DFT results

Rb2V3O8 in P4bm, (100) surface
functional: r²SCAN+U
adsorption energy of CO on a metal or metalloid ion: -0.19 eV

orthorhombic calcium zirconate in Pnma, (010) surface plane, on: cation
functional: r2SCAN
adsorption energy of CO on a metal or metalloid ion: -0.42 eV

TiV2O4 in Cmmm, (201) surface, on: cation
functional: r²SCAN+U
adsorption energy of CO on a metal or metalloid ion: -1.02 eV
adsorption energy of H2O on a metal or metalloid ion: -0.84 eV
adsorption energy of CO on a metal or metalloid ion less that of H2O: -0.18 eV

Al1 B2 Bi1 O6 in R-3, (10-14) surface plane, on: cation
functional: r2SCAN
adsorption energy of CO on a metal or metalloid ion: -0.35 eV
adsorption energy of H2O on a metal or metalloid ion: -0.92 eV
adsorption energy of CO on a metal or metalloid ion less that of H2O: 0.57 eV

K2 O8 V3 in P4bm, (100) surface plane
functional: r2SCAN
adsorption energy of CO on a metal or metalloid ion: -0.25 eV

BaSrCaWO6 in Cm, (11-1) surface
functional: r2SCAN
adsorption energy of CO on a metal or metalloid ion: -0.34 eV

Ba1 Gd2 Ni1 O5 in Immm, (010) surface plane
functional: r²SCAN+U
adsorption energy of CO on a metal or metalloid ion: -0.32 eV

Fe2GeO4 in Fd-3m, (001) surface, on: cation, u: Fe 5
functional: r²SCAN+U with 5 eV on Fe
adsorption energy of CO on a metal or metalloid ion: -0.38 eV
adsorption energy of H2O on a metal or metalloid ion: -0.70 eV
adsorption energy of CO on a metal or metalloid ion less that of H2O: 0.32 eV